1. substitutional Ge replacing the dangling-bond Al of the N3 back-bonded site near a Si3N4–polar Al0.25Ga0.75N interface, interface 1: metal-face Al0.25Ga0.75N(0001)/Si3N4, 0.7 Å into Al0.25Ga0.75N: r²SCAN (remark: one site in one model; the same calculation in HSE06 missed its lab check) thermodynamic charge-state transition energy (+1/0) from the valence band top of Al0.25Ga0.75N 1.05 eV